Ga7P7H3Cl3 (001) surface in C2/m, no. 12 by HSE06, as a correction to r2SCAN+rVV10 -> IP_HSE06 7.73 eV, HSE06 electron affinity 5.23 eV
In7Te10 (10-10) surface in R32, no. 155 by r2SCAN+rVV10 (remark: perhaps lowered by a distortion) -> γ_surf 0.36 J/m2